Simulation summary

Compound  Symmetry  System  Functional  Result  observed
HgGeSe  #44  (100) slab  r2SCAN+rVV10  IP 4.8 eV  -
anti-Ruddlesden–Popper Ca4Bi2O  -  -  DFT (r2SCAN)  relative area of the {001} form in the equilibrium morphology 42.1 %  -
MgPd8Sb2  P4/mmm  -  DFT (r2SCAN)  rigidity modulus 42 GPa; elastic modulus 112 GPa  -
MgBeSn2P4  #82  (101) slab  DFT (r2SCAN)  γ_surf 0.8 J m⁻²  -
Zr4Ga3C6  P63/mmc  -  DFT (r2SCAN)  E_f -0.5 eV atom⁻¹  -
BaHgGeTe4  #40  -  r2SCAN+rVV10  net magnetic moment μ 0.0 Bohr magnetons per atom  -
Ruddlesden–Popper Ba3Zr2O7  -  sodium interstitial (Na_{i})  DFT (r2SCAN)  partial atomic volume of a single added Na atom 8.0 Å^3; net cell magnetic moment change ΔM for one added Na atom 0.00 Bohr magnetons  -
CuPS  Pnma  -  hybrid DFT (HSE06)  calculated E_g (direct) 0.74 eV  -
Sc5As2S  #62  -  r2SCAN+rVV10  net magnetic moment μ 0.0 Bohr magnetons per atom  -
LiTiPtAl  #216  -  r2SCAN+rVV10  E_f -0.9 eV atom⁻¹  -
Heusler Co2FeSn  -  (110) slab  DFT (r2SCAN)  r²SCAN adsorption energy E_ads of molecularly adsorbed H2O -0.40 eV  -
Be8Sn8SbAs12P3  #5  -  r2SCANh  E_f -0.2 eV atom⁻¹  -
CaIr2B2  #70  (011) slab  DFT (r2SCAN)  E_vac − E_F 3.3 eV  -
Ba2Zr5O9  #123  -  DFT (r2SCAN)  V/N 15 Å³ per atom  -
Ba2WO5  #62  -  G0W0@r2SCAN (with r2SCAN's spin-orbit coupling added)  calculated direct bandgap E_g,dir (G0W0 with SOC) 4.72 eV; calculated energy difference between the lowest direct and fundamental quasiparticle gaps (G₀W₀ including spin–orbit coupling) 0.04 eV  -
Tb4PtGa12  Im-3m  -  DFT (r2SCAN)  density 8.80 g/cm3; decomposition energy (negative if stable) -7 meV/atom; total DOS at the Fermi energy 0.19 per eV per atom  -
Th5CSb3  #193  (21-30) slab  DFT (r2SCAN)  E_vac − E_F 3.6 eV  -
Te3SeO8  P-1  Ni on Te's site  the study of a defect (r2SCAN+rVV10, against HSE06's band edges)  ΔE_f of the defect at midgap under optimal growth conditions for its formation 0.83 eV  -
CdZnSn2As4  #82  -  r2SCAN+rVV10  elongation of the crystal's equilibrium form 1.053; flatness of the minimum-surface-energy crystal shape 1; proportion of the equilibrium particle surface occupied by the dominant facet type 25 %; surface energy weighted by Wulff facet area fractions 0.77 J m⁻²; E_form (5 nm NP) -0.052 eV atom⁻¹; Wulff crystal sphericity 0.97  -
Nb4InAlC2  #187  -  DFT (r2SCAN)  rigidity modulus 112 GPa; elastic modulus 276 GPa  -
Li3PS4  #121  -  DFT (r2SCAN)  density 1.91 g/cm3; decomposition energy (negative if stable) 10 meV/atom; crystal binding energy relative to isolated atoms 3.56 eV atom⁻¹  -
hexagonal HfRuP  -  without spin polarization  DFT (r2SCAN)  calculated E_g 0.0 eV  HfRuP (hexagonal Fe2P type, P-62m): band gap 0 eV (a metal, no gap)
PbPt2Te3  #164  -  r2SCAN+rVV10  rigidity modulus 26 GPa; elastic modulus 68 GPa  -
ScGa3Nb12O36  #8  -  r2SCANh  E_f -2.8 eV atom⁻¹  -
ZrCu5  F-43m  -  r2SCAN+rVV10  density 8.65 g/cm3; decomposition energy (negative if stable) 1 meV/atom; crystal binding energy relative to isolated atoms 4.58 eV atom⁻¹; total DOS at the Fermi energy 0.63 per eV per atom  -
YSc2N3  #164  hydrogen interstitial (H_{i})  the study of a defect (r2SCAN, against HSE06's band edges)  ΔE_f of the defect at midgap under optimal growth conditions for its formation 0.69 eV  -
Pt9Ag17Sn  #160  -  DFT (r2SCAN)  V/N 17 Å³ per atom  -
Sc2Mo3Ge4  Pnma  -  DFT (r2SCAN)  elongation of the crystal's equilibrium form 1.02; flatness of the minimum-surface-energy crystal shape 1.011; proportion of the equilibrium particle surface occupied by the dominant facet type 20 %; surface energy weighted by Wulff facet area fractions 1.75 J m⁻²; E_form (5 nm NP) -0.347 eV atom⁻¹; Wulff crystal sphericity 0.96  -
Ga3AsTeSe2  #8  (310) slab  r2SCAN+rVV10  γ_surf 0.6 J m⁻²  -
VBO4  #82  -  hybrid DFT (HSE06)  calculated E_g (direct) 4.50 eV  -
MnIr2  #63  -  DFT (r2SCAN)  V/N 14 Å³ per atom  -
Sc2Ti2O7  #12  neutral oxygen vacancy (V_{O}), O-rich regime  r2SCANh  formation enthalpy 6.0 eV  -